DFT results

According to r2SCAN with HSE06's shift, amorphous Te0.59Ga0.27Se0.14 (remark: a learned potential made the glass; this method failed a lab check: Tauc gap, between like materials) has a calculated optical band gap (Tauc) of 0.955 eV. According to r2SCAN with HSE06's shift, amorphous Zr65Ta35 oxide (remark: a learned potential made the glass) has a calculated optical band gap (Tauc) of 4.830 eV and a refractive index at 633 nm of 2.184.